Simulation summary

Compound & Case & Theory & Remark & Result \\
\hline
wurtzite Al0.67Sc0.33N with B on 8.33% of the cation sites & stress-free, one quasi-random Al28Sc16B4N48 cell, uniform polarization reversal through the layered hexagonal structure & r2SCAN+rVV10 & - & spontaneous polarization (half the charge switched along c) 99.0 μC/cm²; mean travel of the anions relative to the cations 0.915 Å; effective charge of an anion over its travel -3.03 e \\
wurtzite Al0.75Sc0.25N with 16.7% Gd on the cation sublattice & stress-free, one quasi-random Al28Sc12Gd8N48 cell, uniform polarization reversal through the layered hexagonal structure & DFT-LDA & - & spontaneous polarization (half the charge switched along c) 101.3 μC/cm² \\
wurtzite GaN with 8.33% B on the cation sublattice & (0001) film at -2% biaxial strain, one quasi-random Ga44B4N48 cell, uniform polarization reversal through the layered hexagonal structure & DFT-LDA & - & spontaneous polarization (half the charge switched along c) 149.4 μC/cm² \\
polar Pca2₁ orthorhombic Hf0.5Zr0.5O2 & (111) film at +1% biaxial strain, one quasi-random Hf16Zr16O64 cell, uniform polarization reversal with the polar and spacer layers swapping roles & DFT-LDA & not checked against measurements & spontaneous polarization (half the charge switched along c) 54.4 μC/cm² \\
wurtzite Al0.67Sc0.33N with 16.7% Ga on the cation sublattice & stress-free, one quasi-random Al24Sc16Ga8N48 cell, uniform polarization reversal through the layered hexagonal structure & r2SCAN+rVV10 & - & spontaneous polarization (half the charge switched along c) 112.8 μC/cm²; mean travel of the anions relative to the cations 1.090 Å; effective charge of an anion over its travel -3.02 e \\
wurtzite AlN with B on 4.17% of the cation sites & (0001) film at +3% biaxial strain, one quasi-random Al46B2N48 cell, uniform polarization reversal through the layered hexagonal structure & r2SCAN+rVV10 & - & spontaneous polarization (half the charge switched along c) 123.2 μC/cm²; mean travel of the anions relative to the cations 1.070 Å; effective charge of an anion over its travel -3.04 e \\
Sc-doped wurtzite GaN (50% of cations replaced), dopants in full columns along [0001] & stress-free, Ga24Sc24N48 cell, uniform polarization reversal through the layered hexagonal structure & DFT-LDA & - & spontaneous polarization (half the charge switched along c) 103.5 μC/cm² \\
Al0.67Sc0.33N (wurtzite), O content 6.25% of anion sites, compensating cation vacancies 2.08% of cation sites & stress-free, one quasi-random Al31Sc16N45O3 cell, uniform polarization reversal through the layered hexagonal structure & r2SCAN meta-GGA & - & spontaneous polarization (half the charge switched along c) 107.1 μC/cm² \\
wurtzite polymorph of ZnO & (0001) film at 0% biaxial strain, uniform polarization reversal through the layered hexagonal structure & DFT (PBEsol) & - & spontaneous polarization (half the charge switched along c) 85.6 μC/cm² \\
wurtzite polymorph of AlN & (0001) film at +1% biaxial strain, uniform polarization reversal through the layered hexagonal structure & DFT (PBEsol) & - & spontaneous polarization (half the charge switched along c) 128.9 μC/cm² \\
wurtzite Al0.75Sc0.25N with 50% Ga on the cation sublattice & stress-free, one quasi-random Ga24Sc12Al12N48 cell, uniform polarization reversal through the layered hexagonal structure & DFT (PBEsol) & - & spontaneous polarization (half the charge switched along c) 121.0 μC/cm² \\
wurtzite ZnO with 33.3% Mg on the cation sublattice & (0001) film at -2% biaxial strain, one quasi-random Zn32Mg16O48 cell, uniform polarization reversal through the layered hexagonal structure & r2SCAN meta-GGA & - & spontaneous polarization (half the charge switched along c) 90.9 μC/cm² \\